{"compound": "amorphous In-Ga-Zn oxide (In:Ga:Zn = 5:1:3)", "system": "Zn atom (bonded to 4 O; 2.58 Å from the defect) at interstitial H (charge -1; as a hydroxyl; nearest metals Zn at 2.6 Å, In at 2.6 Å, Ga at 2.6 Å, Zn at 2.6 Å and Ga at 2.7 Å)", "method": "r2SCAN meta-GGA", "remark": "such values missed their lab check; a learned potential made the glass; it may ionize in a larger cell; metals trap two of the electrons, and in HSE06 such forms are almost never as stable as charge +1; includes a lasting rearrangement of the glass", "⁶⁷Zn NMR quadrupolar coupling parameter C_Q [MHz]": 14.3, "ηQ": 0.49}
{"compound": "amorphous In-Ga-Zn-O (In:Ga:Zn = 2:1:3)", "system": "Zn atom (bonded to 4 O; to 5 O without the defect; 3.08 Å from the defect) at an O vacancy holding one H (charge -1; as H on metal; the missing O was bonded to 2 In and 2 Zn; nearest metals In at 2.2 Å, In at 2.3 Å, Zn at 2.4 Å, Ga at 2.9 Å and Zn at 3.0 Å)", "method": "LAK on r2SCAN geometries", "remark": "such values missed their lab check; a learned potential made the glass; it may ionize in a larger cell; metals trap two of the electrons, and in HSE06 such forms are almost never as stable as charge +1", "⁶⁷Zn NMR quadrupolar coupling parameter C_Q [MHz]": -16.8}
{"compound": "amorphous oxide of In and Zn in the atomic ratio 1:5", "system": "Zn atom (bonded to 4 O; 3.83 Å from the defect) at interstitial H (charge -1; as a hydroxyl; nearest metals Zn at 2.3 Å, Zn at 2.3 Å, Zn at 2.6 Å, In at 2.6 Å and In at 2.6 Å)", "method": "HSE06 on r2SCAN geometries", "remark": "such values missed their lab check; a learned potential made the glass; metals trap two of the electrons, and in HSE06 such forms are almost never as stable as charge +1", "⁶⁷Zn NMR quadrupolar coupling parameter C_Q [MHz]": -14.9}
{"compound": "amorphous In-Ga-Zn-O (In:Ga:Zn = 1:3:6)", "system": "Zn atom (bonded to 4 O; 3.87 Å from the defect) at an O vacancy (charge +2; the missing O was bonded to 1 Ga and 3 Zn; nearest metals Zn at 2.3 Å, Zn at 2.5 Å, Zn at 2.6 Å, Ga at 2.8 Å and Zn at 3.2 Å)", "method": "LAK on r2SCAN geometries", "remark": "such values missed their lab check; a learned potential made the glass; includes a lasting rearrangement of the glass", "⁶⁷Zn NMR quadrupolar coupling parameter C_Q [MHz]": -19.0}
{"compound": "amorphous oxide of Ga and Zn in the atomic ratio 5:1", "system": "Zn atom (bonded to 4 O at 1.91 to 2.03 Å), quenched structure 3, no defects", "method": "r2SCAN with semicore states", "remark": "such values missed their lab check; a learned potential made the glass", "⁶⁷Zn NMR quadrupolar coupling parameter C_Q [MHz]": -17.4}
{"compound": "amorphous oxide of In and Zn in the atomic ratio 1:2", "system": "Zn atom (bonded to 4 O at 1.96 to 2.05 Å), quenched structure 3, no defects", "method": "LAK on r2SCAN geometries", "remark": "such values missed their lab check; a learned potential made the glass", "⁶⁷Zn NMR quadrupolar coupling parameter C_Q [MHz]": 12.0}
{"compound": "amorphous oxide of Ga and Zn in the atomic ratio 1:5", "system": "Zn atom (bonded to 4 O; 3.48 Å from the defect) at an O vacancy (charge +2; the missing O was bonded to 1 Ga and 2 Zn; nearest metals Zn at 2.2 Å, Zn at 2.3 Å, Ga at 2.7 Å, Ga at 3.1 Å and Zn at 3.3 Å)", "method": "HSE06 on r2SCAN geometries", "remark": "such values missed their lab check; a learned potential made the glass; includes a lasting rearrangement of the glass", "⁶⁷Zn NMR quadrupolar coupling parameter C_Q [MHz]": -13.7}
{"compound": "amorphous In-Ga-Zn-O (In:Ga:Zn = 1:3:2)", "system": "Zn atom (bonded to 4 O; 3.75 Å from the defect) at interstitial H (charge +1; as a hydroxyl; nearest metals Ga at 2.3 Å, Ga at 2.4 Å, Zn at 2.5 Å, Zn at 2.9 Å and Ga at 3.1 Å)", "method": "r2SCAN meta-GGA", "remark": "such values missed their lab check; a learned potential made the glass; includes a lasting rearrangement of the glass", "⁶⁷Zn NMR quadrupolar coupling parameter C_Q [MHz]": 12.0, "ηQ": 0.85}
{"compound": "amorphous In-Ga-Zn oxide (In:Ga:Zn = 1:1:2)", "system": "Zn atom (neighbours O at 1.95, 2.00 and 2.00 Å; H at 1.68 Å; nearest metal In at 3.03 Å; 1.68 Å from the defect) at an O vacancy holding two H (charge 0; as two H on metals; the missing O was bonded to 2 In and 2 Zn; nearest metals Zn at 1.8 Å, In at 2.2 Å, In at 2.4 Å, Zn at 2.6 Å and Ga at 3.3 Å)", "method": "r2SCAN meta-GGA", "remark": "such values missed their lab check; a learned potential made the glass", "⁶⁷Zn NMR quadrupolar coupling parameter C_Q [MHz]": 20.4, "ηQ": 0.56}
{"compound": "low-density amorphous structure of InGaZnO4 at 5.24 grams per cubic centimetre", "system": "Zn atom (bonded to 4 O; 3.28 Å from the defect) at interstitial H (charge +1; as a hydroxyl; nearest metals Ga at 2.4 Å, Ga at 2.6 Å, In at 2.8 Å, In at 3.1 Å and Zn at 3.3 Å)", "method": "r2SCAN meta-GGA", "remark": "such values missed their lab check; a learned potential made the glass; includes a lasting rearrangement of the glass; the sign means little, as η is near 1", "⁶⁷Zn NMR quadrupolar coupling parameter C_Q [MHz]": -36.3, "ηQ": 0.98}
{"compound": "amorphous oxide of In and Zn in the atomic ratio 1:3", "system": "Zn atom (bonded to 4 O; 3.69 Å from the defect) at an O vacancy holding one H (charge +1; as H on metal; the missing O was bonded to 1 In and 3 Zn; nearest metals Zn at 1.7 Å, Zn at 2.2 Å, In at 2.2 Å, Zn at 2.5 Å and Zn at 3.2 Å)", "method": "HSE06 on r2SCAN geometries", "remark": "such values missed their lab check; a learned potential made the glass", "⁶⁷Zn NMR quadrupolar coupling parameter C_Q [MHz]": 18.0}
{"compound": "amorphous In-Ga-Zn oxide (In:Ga:Zn = 1:1:4)", "system": "Zn atom (bonded to 4 O at 1.94 to 2.08 Å), defect-free, quenched sample 5", "method": "r2SCAN with semicore states", "remark": "such values missed their lab check; a learned potential made the glass", "⁶⁷Zn NMR quadrupolar coupling parameter C_Q [MHz]": 38.0}